Computed values

DFT (r2SCAN) run on WC-type NbN [P-6m2], (11-20) surface, 7.3 Å film finished: surface energy = 3.18 J/m2
DFT (LDA) run on BaFe2S4 [I4/m], (100) surface, 3.6 Å film (remark: doubtful) finished: surface energy = 0.52 J/m2